## CH3CHCH(ads) → CH2CHCH(ads) + H(ads) on the Rh(100) surface
rev-vdW-DF2 results
breaking C-H bond distance at the TS: 1.44 Å
magnitude of the imaginary frequency at the transition state in the rigid-slab approximation: 763 cm^-1
net Bader charge of the adsorbate at the transition state: -0.22 e
ZPE correction to the forward barrier: -0.11 eV

## reaction Hf(Cp)* → Hf(cyclo[CCHCHCHCH])* + H* on Hf/N-terminated HfN(100)
rev-vdW-DF2 results
breaking C-H bond distance at the TS: 1.62 Å
magnitude of the imaginary frequency at the transition state in the rigid-slab approximation: 1035 cm^-1
net Bader charge of the adsorbate at the transition state: -0.34 e
ZPE correction to the forward barrier: -0.19 eV

## reaction Ru(Me-amd)2(CO)2* → Ru(CH3NC(CH3)NCH2)(Me-amd)(CO)2* + H* on Ru(10-15) precovered with 5.9 Si per nm², 1.69 nm² cell, Me-amd: N,N'-dimethylacetamidinate
rev-vdW-DF2 results
breaking C-H bond distance at the TS: 1.52 Å
magnitude of the imaginary frequency at the transition state in the rigid-slab approximation: 841 cm^-1
net Bader charge of the adsorbate at the transition state: -0.87 e
ZPE correction to the forward barrier: -0.20 eV

## CH3C(C)OH(ads) → CH2C(C)OH(ads) + H(ads) on the Ir(100) surface
rev-vdW-DF2 results
breaking C-H bond distance at the TS: 1.43 Å
magnitude of the imaginary frequency at the transition state in the rigid-slab approximation: 811 cm^-1
net Bader charge of the adsorbate at the transition state: -0.27 e
ZPE correction to the forward barrier: -0.15 eV

## surface dissociation step CH3CH(CH3)NCHCNCH(CH3)CH3* + * → CH3CH(CH3)NCHCNC(CH3)CH3* + H* on Co/Si-terminated CoSi2(110)
rev-vdW-DF2 results
breaking C-H bond distance at the TS: 1.75 Å
magnitude of the imaginary frequency at the transition state in the rigid-slab approximation: 699 cm^-1
net Bader charge of the adsorbate at the transition state: -1.87 e
ZPE correction to the forward barrier: -0.20 eV

## the reaction Ni(Me-amd)* → Ni(CH3NC(CH3)NCH2)* + H* on Al-terminated NiAl(100), Me-amd: N,N'-dimethylacetamidinate
rev-vdW-DF2 results
remark: the barrier may be too low, as DFT didn't follow the whole path
breaking C-H bond distance at the TS: 1.61 Å
magnitude of the imaginary frequency at the transition state in the rigid-slab approximation: 739 cm^-1
net Bader charge of the adsorbate at the transition state: -3.29 e
ZPE correction to the forward barrier: -0.14 eV